CuAgZnSiSTe3 in P1, +0.8% (001) biaxial strain / r²SCAN / ΔE vs. the undeformed cell: 0.624 meV atom⁻¹ / mean in-plane stress σ∥ (positive = tensile): 0.486 GPa
AgAlS2 in P3m1, -0.75% biaxial strain in the (11-20) plane / PBEsol / ΔE vs. the undeformed cell: 1.181 meV atom⁻¹ / mean in-plane stress σ∥ (positive = tensile): -1.354 GPa
Au2Sb in Fm-3m / r²SCAN / enthalpy of formation: 0.09 eV atom⁻¹
Ga4CN2O in I-42m / r2SCAN+D4 / wavenumber of the lowest-lying optical phonon at the Brillouin zone centre (negative if imaginary): 171.6 1/cm / average ε∞: 5.742 / n∞ (orientational average): 2.396 / ne − no: -0.002
CsRbBi2S4 in C2, +2.4% [100]/[010] shear strain / PET-OMat-S (machine-learned potential) / ΔE vs. the undeformed cell: 0.370 meV atom⁻¹ / shear stress: 0.127 GPa
PtLiAgSb in F-43m / r²SCAN (remark: without LO-TO splitting) / highest phonon wavenumber at q = 0 (without LO–TO splitting): 289 1/cm
CaGa2SiN4 in I-42m / PBEsol / bulk elastic modulus: 152 GPa
MnRh2Ga in Fm-3m / SevenNet-0 (machine-learned potential) / wavenumber of the lowest-lying optical phonon at the Brillouin zone centre (negative if imaginary): 117.4 1/cm
Cu2InSbO6 in R3 / LDA (remark: doubtful: it includes the strain energy of another functional's geometry) / enthalpy of formation: -1.30 eV atom⁻¹
SrZn2PbTeSe3 in Pm / PET-OMAD-S (machine-learned potential) / GH: 18.71 GPa / Hill Young's modulus EH: 48.83 GPa / Poisson's ratio (Voigt–Reuss–Hill average): 0.305 / longitudinal sound velocity vl (polycrystalline): 3.374 km s⁻¹ / speed of sound (shear waves, polycrystal): 1.786 km s⁻¹ / elastic Debye temperature θD: 195.8 K
AlCl2I in C2/m / LDA / wavenumber of the lowest-lying optical phonon at the Brillouin zone centre (negative if imaginary): 35.55 1/cm
Ti2ZrVGe2 in P-4m2 / PET-OMat-S (machine-learned potential) / GH: 31.69 GPa / Hill Young's modulus EH: 87.49 GPa / second-order elastic constant C11: 137.7 GPa / second-order elastic constant C12: 135.4 GPa / second-order elastic constant C13: 74.08 GPa / second-order elastic constant C33: 260.9 GPa
TaMoW6 in P4/mmm / PBEsol / bulk resistivity at room temperature: 5.4 uOhm cm
Au2S in Pn-3m, under 4 GPa pressure / PBEsol (remark: without LO-TO splitting) / highest phonon wavenumber at q = 0 (without LO–TO splitting): 438 1/cm
In2Al3As3P2 in Imm2 / r²SCAN / electron effective mass: 0.22 m₀
MoRu2Cu in P4/mmm / PET-OMat-S (machine-learned potential) / wavenumber of the lowest-lying optical phonon at the Brillouin zone centre (negative if imaginary): 57.83 1/cm
fluorite CdF2 in Fm-3m / evGW@r2SCAN / calculated energy gap: 6.91 eV; vs measured: band gap 8.0 eV (approximate)
TaPt in P4/mmm / PET-OMat-S (machine-learned potential) / bulk elastic modulus: 235 GPa
LiSnBi in R-3m / mBEEF / calculated energy gap: 0.00 eV
TiSnTe4 in P3m1, +0.75% (0001) biaxial strain / TM / average DOS within approximately ±0.2 eV of the Fermi level: 0.488 states/eV per atom
Sb4AlNAs4 in I-4 / PBEsol / wavenumber of the lowest-lying optical phonon at the Brillouin zone centre (negative if imaginary): 49.66 1/cm
ScO2 in C2/m / r²SCAN / V/N: 10.5 Å3/atom
Ta2Pt2In in I4/mmm / BEEF-vdW / average DOS within approximately ±0.2 eV of the Fermi level: 0.440 states/eV per atom
L12-ordered Au3Cu, -4.5% [111] uniaxial strain / PET-OMAD-S (machine-learned potential) (remark: without LO-TO splitting) / highest phonon wavenumber at q = 0 (without LO–TO splitting): 179 1/cm
ScAlRh2 in Fm-3m / PBEsol (remark: without LO-TO splitting) / highest phonon wavenumber at q = 0 (without LO–TO splitting): 301 1/cm
In3Au3AlAs7 in R3m / BEEF-vdW (remark: doubtful: it includes the strain energy of another functional's geometry) / enthalpy of formation: 0.04 eV atom⁻¹
ilmenite-type LiNbO3 in R-3, +3% shear strain between [1-100] and [11-20] / HSE06 / calculated energy gap: 5.50 eV; vs measured: unstrained LiNbO3 (R3c): band gap 4.0 eV (approximate value)
Ga3Al2N4P in Cm, -1% (010) biaxial strain / PET-OMat-S (machine-learned potential) (remark: without LO-TO splitting) / highest phonon wavenumber at q = 0 (without LO–TO splitting): 676 1/cm
La2PdCu in Amm2 / PBEsol / enthalpy of formation: -0.44 eV atom⁻¹
VFePt2 in P4/mmm / r2SCAN+rVV10 (remark: doubtful) / enthalpy of formation: -0.53 eV atom⁻¹
YAgSeS in P3m1, superlattice period 1 + 1 / r²SCAN / harmonic average of the effective mass of holes over crystal directions: 0.434 m₀ / ω_max(Γ) of the simulation cell: 238.3 1/cm
LuCu4Au in F-43m / r2SCAN+rVV10 / enthalpy of formation: -0.36 eV atom⁻¹